Within r2SCAN+rVV10, the etch step (*N)2SiF2 + COF2(g) → (*N)SiF3 + *N(COF) (COF2 breaking the Si-N back bond; once the site has reacted with 1 HF; the site also has a dative bond to *NH2) on F/NH-terminated β-Si3N4(0001) (6.0 F/nm², 6.0 NH/nm²) (periodic slab with a lateral area of 1.50 nm²) is found to have a Si-F distance at the transition state (a bond that the reaction forms) of 2.12 Å, a N-C distance at the transition state (a bond that the reaction forms) of 1.77 Å, a scissile F–C bond length in the transition structure of 1.55 Å, a scissile Si–N bond length in the transition structure of 1.99 Å and a lower-bound value of the transition structure's imaginary frequency of 282 cm^-1.
the gas-phase dissociative electron attachment e⁻ + La(NH2)(NMe2)2 → La(NH2)(NMe2)⁻ + NMe2 was studied in CCSD(T)//ωB97X-D3(BJ) (remark: not checked against measurements), where its thermochemical threshold at 0 K equals 2.71 eV.
Within B2GP-PLYP-D3(BJ)//ωB97X-D3(BJ), the gas-phase dissociative ionization e⁻ + Ga(NH2)(NHtBu)2 → Ga(NHtBu)2 + NH2⁺ + 2 e⁻ (remark: not checked against measurements) is found to have a thermochemical threshold at 0 K of 14.84 eV.
the aqueous cleavage of the In-O bond of InCl2(H2O)-OIn(OH)2(H2O) (a cluster model of In2O3) by HF with H3O⁺ (3 further explicit waters, etchant at 1 mol/L, its parts already together, a path on which the metal first binds the new group) was studied in LC-ωPBE-D3(BJ)/SMD//B3LYP-D4 (remark: this method missed its lab check; includes the metal's uptake of water; the metal may hold too few waters; forms with a further bridge, which can be much lower, were left out), where its Gibbs free energy change at 25 °C from the separated reactants to transition state 1 (In-F bond-forming step) equals -88.2 kJ mol⁻¹, its ΔG of the intermediate vs. separated reactants (bond intact, new ligand other than H2O on the metal, 25 °C) equals -116.3 kJ mol⁻¹, its Gibbs free energy change ΔG on going from the separated reactants to the second TS (In–O scission) at 25 °C equals -74.1 kJ mol⁻¹ and its ΔG(separated reactants → product complex) at 25 °C equals -91.7 kJ mol⁻¹.